DFT results

formula, case, theory, result
gaseous C2F5Cl⁺, "doublet, cation of: chloropentafluoroethane", ωB97X-D3(BJ), highest Hirshfeld spin population on one C atom 0.25; Hirshfeld spin population on the Cl atom 0.15
gaseous CF3CN⁻, "doublet, anion of: trifluoroacetonitrile", ωB97X-D3(BJ), highest Hirshfeld spin population on one C atom 0.33; Hirshfeld spin population on the N atom 0.51